Calculated properties

Formula; System; Method; Remark; Result
gas-phase ion-pair formation e⁻ + GeF4(NMe3) → GeF3(NMe3)⁺ + F⁻ + e⁻; -; PBE0-D3(BJ)//ωB97X-D3(BJ); not checked against measurements; thermodynamic threshold energy at 0 K 8.21 eV
CuCl(110) surface; reaction Cu* + Cl* + CH3COOH(g) → Cu vacancy + Cu(CH3COO)(g) + HCl(g) at a top Cu atom (originally bonded to 3 Cl), periodic surface cell, 1.60 nm² in area; ωB97M-V//r²SCAN+rVV10; "r2SCAN+rVV10 missed its lab check on which materials etch; the whole slab distorted, so it may not be the real surface"; overall ΔE per removed atom 3.77 eV
organosilicate glass (SiCOH) with one methyl group to three Si (modelled as Si30C10O55H30); reaction Si-O + H2O → Si-OH + H-O of one molecule with one Si-O bond, at one 1.63 Å bond picked for a low product, with the attacked Si bonded to 3 O and 1 C, and the leaving O to 2 Si at an angle of 151° to the bond; r²SCAN on r²SCAN+rVV10 geometries; "the same calculation in r2SCAN+rVV10 missed its lab check on reaction energies; the glass is a bond-switching model"; reaction energy ΔE referenced to the isolated molecule and the bare glass, negative if favorable -0.64 eV
the aqueous reaction H3PO4 + GeH2(OH)(GeH3) → H2O + P(O)(OH)2(OGeH2GeH3); undissociated molecules at 1 mol/L in pure water, no explicit solvent; PBE0-D3(BJ)/SMD//B3LYP-D4; checked against only a few measurements; Gibbs free energy of reaction at 25 °C -14.7 kJ mol⁻¹